Calculated properties

1. hafnium diboride (HfB2) (space group P6/mmm), migration of the hafnium vacancy, self-diffusion: PBEsol on r2SCAN geometries (remark: not checked against measurements; activation energies built on it missed their lab check) barrier to migration parallel to the (001) plane 6.75 eV, upper-bound activation energy for migration in three dimensions 9.06 eV
2. amorphous form of InGaZnO4, Ga atom (bonded to 4 O; to 5 O without the defect; 2.93 Å from the defect) at an O vacancy (charge +2; the missing O was bonded to 1 Ga and 3 Zn; nearest metals Zn at 2.1 Å, Zn at 2.6 Å, Zn at 2.7 Å, Ga at 2.9 Å and In at 3.5 Å): r²SCAN (remark: not checked against measurements; a learned potential made the glass; without the cell's charged background, about 0.2 eV higher per unit of positive charge; with the core hole its sign may differ) initial-state Ga 1s core-level shift (CLS) from the mean Ga binding energy in the defect-free film 0.23 eV, initial-state contribution to the Ga 1s binding energy shift, referenced to the same atom with no defect present 0.13 eV